Simulation summary

formula; symmetry; system; theory; result
ordered AlAs0.75Sb0.25; P3m1, trigonal; neutral As on the Sb site (site 2 of 2), supercell size: 64 atoms; LC-ωPBE; "calculated widest gap near the Fermi level 5.786 eV; calculated gap between filled and empty levels 5.786 eV"
Li9SiGe2; Immm, orthorhombic; -; MACE-MPA-0 (machine-learned potential); "transverse speed of sound in a polycrystal 2.994 km/s; elastic Debye temperature 399.6 K"
ZrPtSi; Pnma; In substituting for Si, 1 in 8; DFT (PBEsol); substitution energy 2.28 eV
YAu2Ga2; Cmme; Si substituting for Ga (4-fold site), 1 in 12; r2SCAN meta-GGA; substitution energy 0.43 eV